Calculated properties

GGA-PBEsol gives Ga₃AlP₂Sb₂ in Amm2, No. 38 a lowest ω_opt(Γ) (< 0 if imaginary) of 43.16 cm⁻¹, a mean phonon thermal conductivity κ_ph at a temperature of 300 K of 20.06 W/(m·K) and a lattice thermal conductivity (κ_xx + κ_yy + κ_zz)/3 at 300 K with one isotope per element of 20.56 W/(m·K).
r²SCAN gives InGa₆P₇ in R3m, No. 160 a lowest ω_opt(Γ) (< 0 if imaginary) of 42.02 cm⁻¹, an orientationally averaged electronic relative permittivity ε_r,∞ of 9.475 and a long-wavelength refractive index n_∞ averaged over polarisation directions of 3.078.
HSE gives SrLi2SiTe4 in I-42m (+2.4% biaxial strain in the (001) plane) a lowest ω_opt(Γ) (< 0 if imaginary) of 51.25 cm⁻¹.
GGA-PBEsol gives YSc₄InN₆ in P3m1, No. 156 a lowest ω_opt(Γ) (< 0 if imaginary) of 86.51 cm⁻¹.